w-BAs was studied in PBEsol, where its VRH shear modulus G equals 129.7 GPa, its isotropic Young's modulus in the Voigt–Reuss–Hill (VRH) scheme equals 297.8 GPa, its C11 equals 332.1 GPa, its C12 equals 59.21 GPa and its C13 equals 28.23 GPa. As measured, BAs (cubic, F-43m) has a shear modulus of 128 GPa and a Young's modulus of 388 GPa (single crystal). Within PBE, rhombohedral Fe2Co4InSb [R-3m, no. 166] is found to have a VRH shear modulus G of 56.63 GPa, an isotropic Young's modulus in the Voigt–Reuss–Hill (VRH) scheme of 151.6 GPa, a C11 of 250.2 GPa, a C12 of 116.3 GPa, a C13 of 98.53 GPa and a C33 of 276.1 GPa. hexagonal Na2ZrWS4 [P-6m2, no. 187] was studied in PET-OMAD-S (machine-learned potential), where its VRH shear modulus G equals 35.96 GPa, its isotropic Young's modulus in the Voigt–Reuss–Hill (VRH) scheme equals 91.70 GPa, its C11 equals 129.8 GPa, its C12 equals 54.92 GPa, its C13 equals 36.74 GPa and its C33 equals 102.8 GPa. HgZnSTe [R3m] was studied in PET-OMat-S (machine-learned potential), where its VRH shear modulus G equals 15.51 GPa, its isotropic Young's modulus in the Voigt–Reuss–Hill (VRH) scheme equals 41.42 GPa, its C11 equals 56.84 GPa, its C12 equals 26.84 GPa, its C13 equals 32.53 GPa and its C33 equals 92.39 GPa. Within PET-MAD-S 1.6 (machine-learned potential), wurtzite GaP [P63mc, no. 186] is found to have a VRH shear modulus G of 50.42 GPa, an isotropic Young's modulus in the Voigt–Reuss–Hill (VRH) scheme of 124.9 GPa, a C11 of 152.9 GPa, a C12 of 51.05 GPa, a C13 of 32.45 GPa and a C33 of 179.2 GPa. Experiment gives GaP (F-43m) a shear modulus of 56.5 GPa and a Young's modulus of 139 GPa (polycrystal, 298 K). Within EAM (force field), L12 TaCo3 [Pm-3m, no. 221] is found to have a VRH shear modulus G of 81.36 GPa, an isotropic Young's modulus in the Voigt–Reuss–Hill (VRH) scheme of 217.8 GPa, a C11 of 289.9 GPa, a C12 of 193.0 GPa and a C44 of 115.2 GPa. rhombohedral BiSc2AlO6 [R3, no. 146] was studied in PET-OMat-S (machine-learned potential), where its VRH shear modulus G equals 65.88 GPa, its isotropic Young's modulus in the Voigt–Reuss–Hill (VRH) scheme equals 173.7 GPa, its C11 equals 276.3 GPa, its C12 equals 134.9 GPa, its C13 equals 105.7 GPa and its C33 equals 209.6 GPa. Within PBE, CoNiF4 [Cmmm] is found to have a VRH shear modulus G of 29.35 GPa, an isotropic Young's modulus in the Voigt–Reuss–Hill (VRH) scheme of 80.54 GPa and a maximum atom-resolved spin moment of 2.503 μ_B.